DFT results

SiH2 adsorbed on Si(100)-(2×1) with one OH and one H per dimer, all OH on the same side of the row, coverage 0.85 per nm², reacted: SiOH3 (with OH from the surface, on Si)
functional: r²SCAN+rVV10
remark: not checked against measurements; other products may be lower
energy change on reactive adsorption of the gas-phase molecule (negative if exothermic): -3.27 eV

XeF2 adsorbed on bare monoclinic HfO2(-111), coverage 0.76 per nm², reacted: split into Xe (on Hf) and 2 × F (on Hf), 2 Xe-F bonds opened
functional: r²SCAN+rVV10
remark: not checked against measurements; other products may be lower
energy change on reactive adsorption of the gas-phase molecule (negative if exothermic): -2.88 eV

F/GaAs(110) (atomic adsorption, surface precovered with one OH per top Ga and one H per top As), coverage 0.74 per nm², reacted: HF (with H from the surface, unbound)
functional: HSE06-D3//r²SCAN+rVV10
remark: not checked against measurements; the surface is metastable, as it has a lower form; other products may be lower
energy change on reactive adsorption of the gas-phase molecule (negative if exothermic): -3.49 eV

atomic O adsorbed on α-cristobalite SiO2(101) with 4.9 single silanols per nm², coverage 0.61 per nm², reacted: O2H (with OH from the surface, on Si)
functional: r²SCAN+rVV10
remark: this method missed its lab check; other products may be lower
energy change on reactive adsorption of the gas-phase molecule (negative if exothermic): -1.86 eV

SF4 on clean Ru(0001), coverage 0.99 per nm², reacted: split into SF3 (on Ru) and F (on Ru), 1 S-F bond opened
functional: r²SCAN+rVV10
remark: this method missed its lab check; other products may be lower
energy change on reactive adsorption of the gas-phase molecule (negative if exothermic): -2.24 eV

hydroxylated α-Al2O3(0001) (15.3 bridging OH per nm²) with adsorbed PCl3, coverage 0.73 per nm², reacted: split into PCl2 (on O) and HCl (with H from the surface, unbound), 1 P-Cl bond opened
functional: r²SCAN+rVV10
remark: not checked against measurements; other products may be lower
energy change on reactive adsorption of the gas-phase molecule (negative if exothermic): -1.07 eV

InMe3 adsorbed on bare TiN(111), ending in Ti, coverage 1.08 per nm², reacted: split into InCH3 (on Ti) and 2 × CH3 (on Ti), 2 In-C bonds opened
functional: vdW-DF2
remark: the same calculation in r2SCAN+rVV10 missed its lab check; the program warned about an electronic state; may include a change of the slab's magnetic state
energy change on reactive adsorption of the gas-phase molecule (negative if exothermic): -4.88 eV

Br2 on clean W(110), coverage 0.88 per nm², reacted: split into 2 × Br (on W), 1 Br-Br bond opened
functional: vdW-DF2
remark: the same calculation in r2SCAN+rVV10 missed its lab check
energy change on reactive adsorption of the gas-phase molecule (negative if exothermic): -4.49 eV